Computed values

| compound | symmetry | system | theory | remark | result |
|---|---|---|---|---|---|
| rhombohedral Ge1 La2 Mg1 O6 | No. 148 | - | DSH | - | computed largest gap near EF 7.154 eV; computed gap between the highest occupied and lowest unoccupied levels 7.154 eV |
| monoclinic Cd1 Hg2 S2 Se1 | No. 5 | neutral interstitial cadmium, 24 atoms per supercell | LDA | - | computed gap between the highest occupied and lowest unoccupied levels 0.000 eV |
| monoclinic Al1 As1 Ga1 In1 P2 | No. 5 | - | PET-OMAD-S (machine-learned potential) | - | average volume per atom 22.7 Å3/atom |
| Co7IrGe8 | R3 | - | HSE06 | doubtful: it includes the strain energy of another functional's geometry | formation energy 0.02 eV/atom |
| wurtzite-stannite Ag2ZnSiS4 | - | - | r2SCAN | - | formation energy -0.61 eV/atom |
| La2PdO2 | I4/mmm | - | r2SCAN | - | electron band mass 0.57 m_e |
| orthorhombic H1 La2 Li1 O3(010) | No. 71 | 3.7 Å thick layer | BLYP+D3 | doubtful: it includes the strain energy of another functional's geometry | surface energy 1.32 J/m2 |
| HfZr3S8 | P2/m | - | rVV10 | - | formation energy -1.70 eV/atom |